PBE predicts that a C-for-N substitution in Cu2NF (P-4m2) (12.5% C doping) has an a of 2.925 Å, a unit cell dimension c of 5.633 Å, a mean dopant-site bond length (CN = 4) of 1.895 Å and a change in cell volume per atom of -0.294 %.
PBE predicts that an Al-for-Sn substitution in SnSi2Ge3 (P3m1) (1/4 substitution) has an a of 4.054 Å, a unit cell dimension c of 10.12 Å, a mean dopant-site bond length (CN = 4) of 2.475 Å and a change in cell volume per atom of -2.191 %.
PBEsol gives InAlN2 (Cm) an a of 12.30 Å, a unit cell dimension b of 3.298 Å and a unit cell dimension c of 7.816 Å.
PBE predicts that a Si-for-As substitution in GaLa6As (P4/mmm) (1/4 substitution) has an a of 4.915 Å, a unit cell dimension c of 9.787 Å, a mean dopant-site bond length (CN = 12) of 3.432 Å and a change in cell volume per atom of 0.121 %.